## AsNbRu (F-43m)
LDA results
Hill shear modulus: 73.27 GPa
Young's modulus (Voigt–Reuss–Hill average): 197.1 GPa
single-crystal elastic constant C11: 290.9 GPa
single-crystal elastic constant C12: 172.8 GPa
single-crystal elastic constant C44: 84.66 GPa

## Ti3Mg2 (R-3m)
MACE-MPA-0 (machine-learned potential) results
heat of formation: 0.2 eV per atom

## Ca3S2Te (P-3m1)
r2SCAN results
hole effective mass (harmonic mean over directions): 0.483 m_e

## AgPt₄Sr (F-43m)
WC results
D(E) averaged from about 0.2 eV below to about 0.2 eV above EF: 0.598 states/eV per atom